Computed values

At the HSE level, a thin (001)-oriented layer of Al$_{2}$AuZr (around 13 Å in thickness, indices relative to the ordered structure's axes) shows a calculated band gap of 0.00 eV.

According to HSEsol, tetragonal perovskite SrCsCl$_{3}$ has a calculated band gap of 6.49 eV.

According to r2SCAN+SOC, Nb$_{2}$TaC$_{2}$ (space group #166) has a calculated band gap of 0.00 eV.

According to rVV10, a (001) film of CaRhSn2 (about 15 Å thick, with Ga for the outermost Sn) has a calculated band gap of 0.00 eV.

At the HISS level, Ag$_{2}$Nb$_{3}$ (space group #69) shows a calculated band gap of 0.00 eV.

At the HSEsol level, the (010) surface plane of CsAsH (space group #12) (film thickness 11.3 Å) shows a calculated band gap of 0.95 eV.

At the r2SCAN+D3(BJ) level, the (010) surface plane of Bi$_{2}$Ba$_{2}$O$_{2}$Te$_{3}$ (space group #12) (film thickness 6.5 Å) shows a calculated band gap of 0.00 eV.

At the HSE level, the (100) surface plane of Al$_{4}$Zn$_{4}$Ag$_{3}$ (space group #2) (film thickness 4.7 Å) shows a calculated band gap of 0.00 eV.